Simulation summary

A15 Nb3Pt (space group Pm-3n), (100) surface
functional: DFT (PBEsol)
specific surface energy: 2.65 J/m2

RbAg2CuTe2(001) (space group C2/m)
functional: r2SCAN+rVV10
specific surface energy: 0.36 J/m2

Mo3Ni (space group Pm-3n), (310) surface, no spin
functional: DFT (r2SCAN)
specific surface energy: 3.05 J/m2

SrReN3 (space group C2/c), (010) surface
functional: DFT (r2SCAN)
specific surface energy: 0.67 J/m2

DyHg3(0001) (space group P63/mmc)
functional: DFT (r2SCAN)
specific surface energy: 0.74 J/m2

Sr2PdGe3(110) (space group Fmmm)
functional: DFT (r2SCAN)
specific surface energy: 0.85 J/m2

YbB12 (space group Fm-3m), (100) surface
functional: r2SCAN+rVV10
specific surface energy: 2.88 J/m2

Mg5Zn6 (space group P3m1), (10-10) surface
functional: DFT (r2SCAN)
specific surface energy: 0.87 J/m2

A15 Mo3Sn (space group Pm-3n), (210) surface
functional: r2SCAN+rVV10
specific surface energy: 2.69 J/m2

CsCl-type ScRh(221)
functional: r2SCAN+rVV10
specific surface energy: 2.28 J/m2

Fe3Ni13 (space group P-6m2), (20-21) surface
functional: DFT (r2SCAN)
specific surface energy: 2.43 J/m2

ordered CdGeAs1.5P0.5(310) (space group C2)
functional: r2SCAN+rVV10
specific surface energy: 0.79 J/m2

PbCeN(101) (space group P4/nmm)
functional: DFT (r2SCAN)
remark: perhaps lowered by a distortion
specific surface energy: 0.76 J/m2

Sr4Hg3Sb (space group I4/mmm), (101) surface
functional: DFT (r2SCAN)
specific surface energy: 0.61 J/m2

GdIr3B2(10-10) (space group P6/mmm)
functional: DFT (r2SCAN)
specific surface energy: 2.38 J/m2

NaGeSb(0001) (space group P63mc)
functional: DFT (r2SCAN)
specific surface energy: 0.41 J/m2

La3CuSiSe7(10-10) (space group P63)
functional: DFT (r2SCAN)
specific surface energy: 0.57 J/m2

La5AgS8(211) (space group I-4)
functional: DFT (r2SCAN)
specific surface energy: 0.63 J/m2

lithium niobate-type ZnGeO3(01-15)
functional: DFT (r2SCAN)
specific surface energy: 1.24 J/m2

AgBiS2 (space group Pnma), (015) surface
functional: r2SCAN+rVV10
specific surface energy: 0.46 J/m2

YPd2Cu2Ag(110) (space group Imm2)
functional: DFT (r2SCAN)
specific surface energy: 1.52 J/m2

In3AsO7(110) (space group C2221)
functional: DFT (r2SCAN)
specific surface energy: 1.30 J/m2

TaWB(131) (space group Cmcm)
functional: DFT (r2SCAN)
specific surface energy: 3.18 J/m2

Mg3Zn12GeTe16(114) (space group I-4m2)
functional: DFT (r2SCAN)
specific surface energy: 0.28 J/m2

Ag3PO4 (space group P-43n), (110) surface
functional: DFT (r2SCAN)
specific surface energy: 0.46 J/m2

Ba2FeNbO6 (space group Fm-3m), (221) surface
functional: DFT (r2SCAN)
specific surface energy: 1.17 J/m2

ScHf3Si4(111) (space group Pmm2)
functional: DFT (r2SCAN)
specific surface energy: 1.56 J/m2

ordered CdTe0.5S0.5(010) (space group Cm)
functional: r2SCAN+rVV10
specific surface energy: 0.43 J/m2

BaGeTeO6 (space group P312), (11-22) surface
functional: DFT (r2SCAN)
specific surface energy: 0.88 J/m2

Mg2Al2O5 (space group Ima2), (301) surface
functional: DFT (r2SCAN)
remark: perhaps lowered by a distortion
specific surface energy: 1.43 J/m2

ordered SnTe0.25S0.75(001) (space group Pm)
functional: r2SCAN+rVV10
specific surface energy: 0.26 J/m2

Ba7Sr8TaO4(O2)14 (space group P1), (001) surface
functional: DFT (r2SCAN)
specific surface energy: 0.52 J/m2